Simulation summary

According to r2SCANh, orthorhombic CaPbZr₂O₆ (Pmc2₁, orthorhombic) has a static dielectric constant of 41.2. As measured, Pb0.5Ca0.5ZrO3 (alloy) has a static permittivity of 74 (ceramic, at 3.7 GHz).

According to r2SCAN+rVV10, monoclinic MgAlO(PO₄) (P2₁/c, monoclinic) has a static dielectric constant of 5.2.

At the r2SCAN+U, with HSE06's ε∞ level, CoGa2O4 (Fd-3m) shows a static dielectric constant of 10.4. Experimentally, it has a static permittivity of 9.2 (spinel, single crystal, 0.2-9.2 GHz).

According to r2SCAN+rVV10, trigonal BaBi₂O₆ (P3̄1m, trigonal) has a static dielectric constant of 11.3.